DFT results

crystal	symmetry	theory	E_f [eV/atom]
GaAl4N2As3	R3m	PET-OMAD-S (machine-learned potential)	-0.36